Formula	Space group	Case	Theory	Remark	Result
4H-SiC	P63mc	Ni on Si's site, 4H polytype, charge 0, spin 1, on the hexagonal site of Si, about Cs symmetry, nucleus: Si with 4 C at 1.87 to 1.89 Å, 3.11 Å from the atom with the most spin, mean of 2 alike	r²SCAN on HSE06 geometries	-	net spin on the atom (in its Voronoi cell) 0.014 electrons
alpha-quartz SiO2	-	boron incorporated on the silicon sublattice neighboring copper at an interstitial site, charge -1, spin 1/2, about C2 symmetry, nucleus: Cu with 2 O at 2.07 Å and 1 Si at 2.34 Å, part of the defect and with the most spin	DD-PBE0 on HSE06 geometries	this charge is never the stable one	net spin on the atom (in its Voronoi cell) 0.327 electrons
beta-Si3N4	-	iron incorporated on the silicon sublattice, charge +1, spin 5/2, about Cs symmetry, nucleus: Si with 4 N at 1.72 to 1.74 Å, 3.03 Å from the atom with the most spin, mean of 4 alike	DD-PBE0 on HSE06 geometries	a state with opposed spins is lower; not HSE06's ground state	net spin on the atom (in its Voronoi cell) 0.015 electrons
diamond cubic Si	-	substitutional platinum neighboring hydrogen at an interstitial site, charge 0, spin 1/2, about Cs symmetry, nucleus: Si with 4 Si at 2.36 to 2.38 Å, 3.89 Å from the atom with the most spin, mean of 2 alike	HSE06	-	net spin on the atom (in its Voronoi cell) 0.020 electrons; net s spin on the atom (in its PAW sphere) 0.002 electrons; net p spin on the atom (in its PAW sphere) 0.008 electrons
monoclinic HfO2	-	nitrogen incorporated on the oxygen sublattice, charge 0, spin 1/2, on the O site with 3 Hf at a mean 2.08 Å, about C1 symmetry, nucleus: Hf with 6 O at 2.03 to 2.25 Å and 1 N at 2.18 Å, 2.18 Å from the atom with the most spin	PBEsol on HSE06 geometries	this charge is never the stable one	net spin on the atom (in its Voronoi cell) -0.005 electrons
zinc-blende GaAs	No. 216	vacant gallium site, charge 0, spin 3/2, about C3v symmetry, nucleus: As with 4 Ga at 2.45 to 2.47 Å, 4.02 Å from the atom with the most spin, mean of 3 alike	r²SCAN on HSE06 geometries	-	net spin on the atom (in its Voronoi cell) 0.043 electrons
baddeleyite (ZrO2)	-	nitrogen incorporated on the oxygen sublattice neighboring hydrogen at an interstitial site, charge -1, spin 1/2, on the O site with 3 Zr at a mean 2.09 Å, about C1 symmetry, nucleus: Zr with 7 O at 2.03 to 2.28 Å, 3.35 Å from the atom with the most spin	DD-PBE0 on HSE06 geometries	this charge is never the stable one	net spin on the atom (in its Voronoi cell) 0.058 electrons